First-principles data

Q: What does SevenNet-l3i5 (machine-learned potential) give for BaGe2NiSn (I4mm, No. 107)?
A: The bulk elastic modulus is 61 GPa.

Task: estimate the PBEsol+D3 result for I4KSb (C2/m, No. 12).
Answer: bulk elastic modulus 20 GPa

Q: What does PBEsol give for CoNi3O8Sr (R-3m, No. 166)?
A: The bulk elastic modulus is 99 GPa.

Q: What does PET-OMat-S (machine-learned potential) give for FeNaP2Ru (I-4m2, No. 119)?
A: The bulk elastic modulus is 84 GPa.

Q: What does PBEsol give for AgAlMg2Te4 (I-42m, No. 121)?
A: The bulk elastic modulus is 42 GPa.

Task: estimate the EAM (force field) result for CuMo2Ti3 (P4/mmm, No. 123).
Answer: bulk elastic modulus 146 GPa

Q: What does PBEsol give for KLaO2 (P63/mmc, No. 194) (at 10 gigapascals)?
A: The bulk elastic modulus is 114 GPa.

Task: estimate the PET-OMat-S (machine-learned potential) result for C2SiTi4Zn (P-6m2, No. 187).
Answer: bulk elastic modulus 136 GPa

Task: estimate the PET-OMat-S (machine-learned potential) result for ordered PbS0.125Se0.875 (P-6m2, No. 187).
Answer: bulk elastic modulus 38 GPa

Task: estimate the PBEsol result for FeHO3Sr2 (Immm, No. 71) (remark: doubtful).
Answer: bulk elastic modulus 116 GPa

Q: What does PBEsol give for AlCa2O6Sb (Fm-3m, No. 225)?
A: The bulk elastic modulus is 178 GPa.

Q: What does r2SCAN give for Hf2RuTa (P4/mmm, No. 123)?
A: The bulk elastic modulus is 171 GPa.